Calculated properties

We ran DFT (PBEsol) on Ir substituting for Rh (site 3 of 3) in Y4Rh3Pd [P4/mmm] (1 in 12) and found that its ΔE_sub is -0.03 eV. We ran r2SCAN meta-GGA on a neutral H interstitial in FeSeS [P213] (24-atom cell, from the pure elements) and found that its energy of formation is 1.67 eV. When a Co_Fe center in eldfellite (NaFeS2O8) (1 in 4) is calculated with r2SCAN+rVV10 (remark: not the ground state), the M_tot per cell is 19 μ_B and the max. atomic spin moment ms is 4.088 μ_B. When a free-standing 2D crystal of Mo3S2Se4 [Cm, monoclinic] (1 layer) is calculated with DFT-LDA (remark: doubtful), the ionization energy is 5.59 eV. When a H_O center (site 3 of 3) in NaFeSe2O8 [C2/m, monoclinic] (1 in 24) is calculated with r2SCAN+rVV10, the M_tot per cell is 14 μ_B and the max. atomic spin moment ms is 3.943 μ_B. We ran BEEF-vdW on AuCu3 [P6_3/mmc, hexagonal] and found that its N(E) within ~0.4 eV of EF is 0.316 states/eV per atom. When Ca3Y3P3TeS2 [Cm, monoclinic] is calculated with GLLB-SC, the harmonic mean of the directional hole effective masses is 0.689 mₑ. We ran PBEsol+SOC on a Mn_Ag center (6-fold site) in Ag4TeO4S [P2_13, cubic] (1 in 16) (remark: doubtful: the moment doesn't fit the electron count, so bands are partly filled on this k-mesh) and found that its M_tot per cell is 4.251 μ_B, its max. atomic spin moment ms is 4.113 μ_B and its highest atom-resolved orbital moment mL in absolute value is 0.019 μ_B.